Calculations on cubic Rb2ReCl6 (Fm-3m, cubic) with r2SCAN meta-GGA (remark: not the ground state) yield a largest local spin magnetic moment μ_spin of 2.065 Bohr magnetons.
Calculations on tetragonal Mn2Fe2Ni3 (I4mm, tetragonal) with r2SCAN meta-GGA yield a density of states within about 0.4 eV of the Fermi energy of 0.953 states/eV per atom, a spin polarization near the Fermi level of -3.97 % and a largest local spin magnetic moment μ_spin of 2.856 Bohr magnetons.
With rMS-RPBEl, we obtain for trigonal Fe4Co (P-3m1, trigonal) a density of states within about 0.4 eV of the Fermi energy of 1.423 states/eV per atom.
Calculations on the (100) surface of PtPd4Cu4 (I4/mmm) (8.0 Å film) with optPBE-vdW (remark: doubtful: it includes the strain energy of another functional's geometry) yield a γ_surf of 1.62 J m⁻².
With DFT (PBEsol), we obtain for a (10-11)-oriented surface of rhombohedral Ni2Sn3 (R-3c, rhombohedral) (slab thickness = 10.5 Å) a density of states within about 0.2 eV of the Fermi energy of 0.528 states/eV per atom.
Calculations on a neutral Hf vacancy (next to 9 Ag and 1 Pd) in Hf2PdAg3 (P4mm) (24-atom cell, from the pure elements) with optB88-vdW (remark: doubtful: it includes the strain energy of another functional's geometry) yield a defect formation energy of 1.11 eV.
Calculations on a neutral Mn vacancy in rhombohedral Ta2Mn3Ge (R-3m, rhombohedral) (24-atom supercell) with HSE12s yield a density of states within about 0.4 eV of the Fermi energy of 0.622 states/eV per atom, a spin polarization near the Fermi level of 10.07 %, a net spin magnetization integrated over the cell of 41.42 Bohr magnetons and a largest local spin magnetic moment μ_spin of 4.050 Bohr magnetons.
Calculations on a neutral Ga vacancy (site 1 of 4) in monoclinic In4Ga4As7Sb (Pm, monoclinic) (supercell size: 32 atoms, reference: pure elements) with r2SCAN meta-GGA (remark: doubtful) yield a defect formation energy of 2.67 eV.
Calculations on a (10-10)-oriented surface of hexagonal ScS (scandium monosulphide) (P6_3/mmc, hexagonal) (slab thickness = 9.2 Å) with HSE06 hybrid DFT yield an electron work function of 3.45 eV.
With DFT (PBEsol), we obtain for a neutral Hf-on-Al antisite defect (site 2 of 2) in tetragonal Hf12ZrAl3 (P4/mmm, tetragonal) (supercell size: 32 atoms, reference: pure elements) a defect formation energy of 1.55 eV.
With MACE-MPA-0 (machine-learned potential), we obtain for C substituting for S in Ag4TeO4S (P213) (1 in 4) an energy of substitution of 2.94 eV.
With DFT (PBEsol), we obtain for orthorhombic BaSr2Zn4 (Immm, orthorhombic) a bulk modulus B0 of 29 GPa.
With HSE06 hybrid DFT, we obtain for hexagonal TaW4N5 (P-6m2, hexagonal) a density of states within about 0.4 eV of the Fermi energy of 0.372 states/eV per atom.
Calculations on a Sn-for-Ti substitution (site 1 of 6) in trigonal Ti2CN (P3m1, trigonal) (substituted fraction x = 1/24) with r2SCAN meta-GGA yield an energy of substitution of 6.64 eV.
With DFT (PBEsol), we obtain for the (110) surface of TiMn2Sb (Fm-3m) (4.2 Å film) (remark: doubtful) a γ_surf of 1.72 J m⁻².
Calculations on a (001)-oriented surface of tetragonal Cr2Co (I4/mmm, tetragonal) (slab thickness = 11.1 Å) with HSE12 yield an electron work function of 4.88 eV.
With r2SCAN meta-GGA, we obtain for a neutral Rh vacancy (site 2 of 2) in CrMnRh6 (P-6m2) (24-atom cell) a density of states within about 0.4 eV of the Fermi energy of 1.166 states/eV per atom, a spin polarization near the Fermi level of 35.43 %, a net spin magnetization integrated over the cell of 14.77 Bohr magnetons and a largest local spin magnetic moment μ_spin of 3.878 Bohr magnetons.
With MACE-MPA-0 (machine-learned potential), we obtain for ThPbBr6 (P-31c) an elastic stiffness constant C44 of 9.21 GPa, a highest phonon frequency at q = 0 for the cell used in the calculation of 209.7 cm-1, a Poisson's ratio (Voigt–Reuss–Hill average) of 0.264, a polycrystalline longitudinal elastic wave velocity vl of 2.146 km/s, a speed of sound (shear waves, polycrystal) of 1.215 km/s and a Debye temperature (elastic) of 118.4 K.
With r2SCAN meta-GGA, we obtain for an Au-for-Al substitution (site 1 of 3) in orthorhombic MnAl6 (substituted fraction x = 1/24) an energy of substitution of -0.01 eV.
Calculations on the (110) surface of Hf2CN (P4/nmm) (9.1 Å film) with r2SCAN meta-GGA yield a density of states within about 0.2 eV of the Fermi energy of 0.137 states/eV per atom.
With HSE06 hybrid DFT, we obtain for Te substituting for Ge in ilmenite-type ZnGeO3 (R-3) (1 in 8) an energy of substitution of 4.45 eV.
With r2SCAN meta-GGA, we obtain for a N-for-Ge substitution (site 2 of 4) in orthorhombic SnGe5 (C222_1, orthorhombic) (substituted fraction x = 1/20) a unit-cell parameter a of 5.785 Å, a b of 17.05 Å, a cell length c of 5.761 Å, an average distance from the dopant site to its 4 nearest neighbors of 2.111 Å and a volume change per atom of -4.303 %.
With DFT-LDA, we obtain for a neutral Te vacancy (4-fold site) in Cs2Te3 (Immm) (35-atom cell) (remark: doubtful) a net spin magnetization integrated over the cell of 0.000 Bohr magnetons.
With DFT-LDA, we obtain for a (001)-oriented surface of orthorhombic Sc2TiO5 (Cmcm, orthorhombic) (slab thickness = 10.0 Å) an ionization potential (IP) of 7.61 eV.